First-principles data

Task: estimate the r2SCAN result for LaRhCu2 (Pmmn).
Answer: unscreened plasma energy of free electrons 4.12 eV, least unscreened plasma energy over polarisations 3.96 eV, lowest plasmon 11.64 eV, sunlight absorbed by an opaque piece 42 %, daylight through a 10 nm film 25 % and width of hyperbolic range 0.00 eV